First-principles data

CoSbS3 [C2/m], sheet, 1 layer by rev-vdW-DF2 → ionization potential 5.39 eV
PtZrSSe3 [Cm], 2D form, 1-layer by MS-PBEl (remark: doubtful) → electron affinity χ 4.53 eV
AgSrTeF [P4/nmm], Sb_Te center, 1 out of 8 by r²SCAN+D3(BJ)-ATM (remark: doubtful) → net spin magnetization integrated over the cell 0.333 Bohr magnetons, largest on-site spin moment 0.089 Bohr magnetons
CdHg5Se2Te4 [Cm], neutral Te vacancy (site 1 of 4), 36-atom cell by HSE → calculated largest gap near EF 0.657 eV, calculated energy gap between occupied and unoccupied states 0.657 eV
Ga2Pt2Ba [I4/mmm], Sr_Ba center, 1 out of 5 by r²SCAN → unit-cell parameter a 4.382 Å, lattice parameter c 11.00 Å, ⟨dNN⟩ (dopant site, 16-fold coordination) 3.452 Å, relative variation of the volume per atom -1.279 %
ScSe2 [P-1] by DFT-LDA → hole effective mass (harmonic mean over directions) 0.430 m0
V2Sr2O7 [P-1], Sr_i^0 center, relative to the pure elements, supercell of 44 atoms by r²SCAN → energy of formation -0.59 eV
ZrMnLiS4 [Imma] by BEEF-vdW → largest on-site spin moment 3.719 Bohr magnetons
Sn2Ag3Cu3Sb2 [Pm] by HSE → average volume per atom 19.8 Å^3/atom
LiKO (001) surface [Cmce], 12.8 Å thick layer by r²SCAN → electron affinity χ 1.78 eV
Co2NiCu3 [P3m1], (11-20) surface, 4.9 Å film by vdW-DF-cx (remark: doubtful) → spin polarization near EF -70.04 %
Ta3V3Rh2 [R32], (10-10) surface, 4.0 Å film by HSE (remark: doubtful: it includes the strain energy of another functional's geometry) → surface energy σ 2.97 J/m2
La6NO5 (010) surface [C2/m], 5.4 Å thick layer by r²SCAN+rVV10 → E_vac − EF 2.75 eV
Fe4RuV5 [P4/mmm] by BLYP → calculated energy band gap 0.00 eV
NbSi2C3 [Imm2] by r²SCAN+SOC → density of states within about 0.2 eV of the Fermi energy 0.387 states/eV per atom
BiZnMg, 2D form by TASK → E_vac − EF 3.72 eV